First-principles data

When Zr substituting for Ta (ZrTa) (site 1 of 3) in monoclinic Ta5In [C2/m, no. 12] (1 in 20) is calculated with MACE-MPA-0 (machine-learned potential), the substitutional energy is -0.25 eV.

When the (100) surface of Cu2AlBS4 [I-4] (10.1 Å film) is calculated with PBEsol, the surface formation energy is 1.19 J/m^2.

We ran HSE06 on monoclinic BaTa2Se2S4 [Cm, no. 8] and found that its formation enthalpy is -1.18 eV atom⁻¹.

We ran HSE06 on Li substituting for Pd (LiPd) (next to 4 Ag and 8 Pd) in monoclinic Pd4Ag [C2/m, no. 12] (1 in 28) (remark: doubtful: it includes the strain energy of another functional's geometry) and found that its substitutional energy is -1.26 eV.

We ran r2SCAN+D3(BJ)-ATM on a neutral Y vacancy (VY) in hexagonal Mg3Y3CuGe2 [P-62m, no. 189] (27-atom cell) and found that its DOS within ~0.4 eV of E_F is 0.329 states/eV per atom.

When MgAgF4 [P21/c] is calculated with r2SCAN, the unit-cell parameter a is 5.490 Å, the b is 4.935 Å and the lattice constant c is 5.518 Å.

When W substituting for vanadium (W_{V}) (site 3 of 3) in trigonal V10Si6C [P-31m, no. 162] (1 in 20) is calculated with optB88-vdW, the DOS within ~0.4 eV of E_F is 0.715 states/eV per atom.

We ran r2SCAN on La substituting for Ca (LaCa) in hexagonal CaHgO2 [P6_3/mmc, no. 194] (1 in 8) and found that its unit-cell parameter a is 3.607 Å, its lattice constant c is 12.52 Å, its average bond length at the dopant site (6 nearest neighbors) is 2.412 Å and its relative change in mean atomic volume is 2.262 %.

We ran PBEsol on a neutral Ni vacancy (site 2 of 3) in Ir2Co5Ni3 [Cm] (30-atom cell) and found that its DOS within ~0.4 eV of E_F is 1.259 states/eV per atom, its spin polarisation of the electronic states near the Fermi level is -27.37 %, its total spin moment per cell is 30.66 Bohr magnetons and its largest atomic spin magnetic moment is 1.759 Bohr magnetons.

When Sn substituting for Cu (SnCu) in rhombohedral beta-CuCNS (1 in 8) is calculated with TM (remark: doubtful: differences from other cells or methods may come from unequal k-meshes, smearings or other settings), the largest atomic spin magnetic moment is 0.330 Bohr magnetons.

When Sn substituting for In (SnIn) in tetragonal Sc3AuIn2 [P4/mmm, no. 123] (1 in 8) is calculated with HSE03, the DOS within ~0.4 eV of E_F is 0.658 states/eV per atom.

We ran r2SCAN on trigonal HfCuZn [P31m, no. 157] and found that its DOS within ~0.4 eV of E_F is 0.559 states/eV per atom.

We ran HSE12s on cubic RhSn2 (311) [Fm-3m, no. 225] (11.4 Å film) (remark: doubtful) and found that its electron work function is 4.68 eV.

We ran HSE06 on the (010) surface of In3GaN2As2 [Cm] (3.8 Å film) and found that its theoretical E_gap is 2.46 eV.

We ran r2SCANh on Co substituting for Ti (CoTi) in Ruddlesden-Popper Sr2TiO4 [I4/mmm, no. 139] (1 in 5) and found that its total spin moment per cell is 1 Bohr magnetons.

When Lu substituting for Sc (LuSc) in hexagonal Sc3RuAl3Sn2 [P-62m, no. 189] (1 in 9) is calculated with r2SCAN, the DOS within ~0.4 eV of E_F is 0.284 states/eV per atom.

We ran BEEF-vdW on W3Mo3Al2 [Pmm2] and found that its DOS within ~0.4 eV of E_F is 0.425 states/eV per atom.

We ran r2SCAN+SOC on Ga2AlN2P [P63mc] and found that its DOS within ~0.4 eV of E_F is 0.041 states/eV per atom.

We ran r2SCAN on Fe substituting for Mn (FeMn) (next to 12 Ni) in tetragonal Mn2CoNi5 [P4/mmm, no. 123] (1 in 8) and found that its substitutional energy is 0.22 eV.

When rhombohedral ZnHfN2 (11-20) [R-3m, no. 166] (5.0 Å film) is calculated with PET-OMAD-S (machine-learned potential), the surface formation energy is 1.56 J/m^2.

When SrPbGeSe4 [Ama2] is calculated with PBEsol (remark: doubtful), the directionally averaged hole effective mass (harmonic mean) is 0.814 m_e.

We ran PET-MAD-S 1.6 (machine-learned potential) on orthorhombic Pd7SiAl8 [Cmmm, no. 65] (middle pair) and found that its pair interaction energy (negative = attractive) is 0.356 eV.

When Ta substituting for Sc in Sc2Fe3Al [P63/mmc] (1 in 12) is calculated with PBEsol, the DOS within ~0.4 eV of E_F is 0.874 states/eV per atom, the spin polarisation of the electronic states near the Fermi level is -9.36 %, the total spin moment per cell is 19.33 Bohr magnetons and the largest atomic spin magnetic moment is 1.452 Bohr magnetons.

When a neutral Br vacancy (VBr) (site 4 of 4) in ferroelectric α-K2ZnBr4 (28-atom cell, from the pure elements) is calculated with HSE06 (remark: doubtful: it includes the strain energy of another functional's geometry), the formation energy E_f is 3.43 eV.